[r2SCAN meta-GGA] fluorite-type PtIn2, (331) face: vacuum work function = 4.3 eV
[r2SCAN meta-GGA] CoNiB2 [P21/m], (102) surface, no spin: vacuum work function = 5.1 eV